Ni4Ge [#2] by PET-OMat-S (machine-learned potential) → volume per atom 11.3 Å3/atom
HgTa2O6 [#136], biaxially strained by +1.5% in the (001) plane by DFT (PBEsol) → volume per atom 12.9 Å3/atom
Pd8Ga6SnGe [#146], biaxially strained by +0.5% in the (0001) plane by BEEF-vdW → volume per atom 16.3 Å3/atom
Ca2AlCrF10 [#2], under 6 GPa pressure by MACE-MPA-0 (machine-learned potential) → volume per atom 12.6 Å3/atom